{"formula": "Ca5V3O13", "sg": "P-6", "xc": "DD-r²SCANH", "smallest vertical gap relative to the band gap E_g, both from DD-r2SCANH [eV]": 0.02}
{"formula": "CaMgAlPN4", "sg": "Pc", "xc": "DD-r²SCANH", "smallest vertical gap relative to the band gap E_g, both from DD-r2SCANH [eV]": 0.00}